Simulation summary

vdW-DF-cx run on hexagonal Ti6SeO5 (P-62m, hexagonal) (remark: doubtful: it includes the strain energy of another functional's geometry) finished: formation energy = -2.23 eV/atom
PET-OMAD-S (machine-learned potential) run on MgCd3S3Se (Cm) finished: formation energy = -0.80 eV/atom
OFR2 run on trigonal Hf2TaW2N5 (P3m1, trigonal) finished: formation energy = -1.06 eV/atom
HSE06 run on cubic MgCu2In (Fm-3m, cubic) finished: formation energy = -0.15 eV/atom
r2SCAN+D3(BJ) run on AgCuGa4 (P4/mmm) finished: formation energy = -0.01 eV/atom
LDA run on InGa5Sb6 (P3m1) (remark: doubtful: it includes the strain energy of another functional's geometry) finished: formation energy = -0.08 eV/atom
MS2 run on rhombohedral In3Ga2Tl2P7 (R3m, rhombohedral) (remark: doubtful: it includes the strain energy of another functional's geometry) finished: formation energy = -0.09 eV/atom
HSE06 run on orthorhombic Y3Ag2AuCu3In3 (Imm2, orthorhombic) finished: formation energy = -0.47 eV/atom
MS0 run on rhombohedral CaHfSb2 (R3m, rhombohedral) finished: formation energy = -0.68 eV/atom
r2SCAN run on rhombohedral CuSiAsSe (R3m, rhombohedral) finished: formation energy = -0.23 eV/atom
r2SCAN run on L12 TiIr3 (Pm-3m) finished: formation energy = -0.79 eV/atom
rVV10 run on trigonal Na2H6PtO6 (P-3, trigonal) finished: formation energy = -1.20 eV/atom